DFT results

Within HSE06 ΔSCF on r2SCAN geometries, As on Ga's site next to interstitial H in zinc-blende GaAs (F-43m) (charge +1, atom: As with 4 As at 2.48 to 3.05 Å, part of the defect) (remark: such values missed their lab check; one k-point can split like atoms by about 0.3 eV) is found to have a ΔBE(As 3d) vs. defect-free bulk of 1.36 eV.